Si_Hf in the TiN(001)/m-HfO2(010)/TiN(001) stack, N = 9.4×10¹³ cm⁻², m-HfO2 site coordinated to 7 O, 3.1 Å from the electrode's outermost plane at interface 1; DFT (PBEsol) (remark: one site in one model; includes another atom's leaving its site; includes a wider rearrangement of the stack; not checked against measurements); energy of formation with respect to silicon and hexagonal close-packed hafnium, evaluated at the electrode Fermi level: 1.93 eV
O vacancy in a Ti3AlC(001)/monoclinic HfO2(001)/Ti3AlC(001) stack, N = 7.5×10¹³ cm⁻², m-HfO2 site coordinated to 4 Hf, 6.9 Å from the electrode's outermost plane at interface 1; DFT (r2SCAN) (remark: one site in one model; not checked against measurements); formation energy with EF at the electrode Fermi level, relative to O2 molecules: 6.73 eV; ΔE_scav for O from this site to an interstitial position in the bulk-like part of the electrode (< 0 favourable): 2.57 eV; scavenging energy for moving this site's O into an existing C vacancy in the electrode (negative = favourable): 1.11 eV; ΔE for O transfer from this site to the nearest interface (negative = exothermic): 1.15 eV
La on Zr's site in a stack of monoclinic ZrO2(010) between TiN(001) electrodes with 5.5 more O per nm², z = 2.8 Å from the electrode's outer plane, interface 1, 7 O coordination, 9.2×10¹³ cm⁻²; DFT (PBEsol) (remark: one site in one model; includes a wider rearrangement of the stack; not checked against measurements); E_form at the electrode EF vs. dhcp La and hcp Zr: 0.53 eV
interstitial H in a stack of orthorhombic Hf0.5Zr0.5O2 between TiN(111) electrodes with 5.6 more O per nm², 2.2 Å from the electrode's outer plane at interface 2, 6.3×10¹³ per cm²; DFT (PBEsol) (remark: one site in one model; not checked against measurements); formation energy with EF at the electrode Fermi level, relative to H2 molecules: 0.37 eV
O vacancy in a stack of monoclinic HfO2(010) sandwiched between Mo(110) electrodes, N = 9.4×10¹³ cm⁻², m-HfO2 site coordinated to 4 Hf, 4.0 Å from the electrode's outermost plane at interface 1; hybrid DFT (HSE06) (remark: one site in one model; not checked against measurements); formation energy with EF at the electrode Fermi level, relative to O2 molecules: 6.33 eV; ΔE_scav for O from this site to an interstitial position in the bulk-like part of the electrode (< 0 favourable): 5.85 eV; ΔE for O transfer from this site to the nearest interface (negative = exothermic): 1.92 eV
N on O's site in a stack of amorphous SiO2 between W(110) electrodes with 1.8 more O per nm², distance to the outermost electrode plane 9.2 Å, interface 1, in am-SiO2, coordination 2 Si, sheet density 8.8×10¹³ cm⁻²; hybrid DFT (HSE06) (remark: one site in one model; a lone defect's would differ; not checked against measurements); E_f at the electrode's EF (N2 and O2 molecule references): 4.57 eV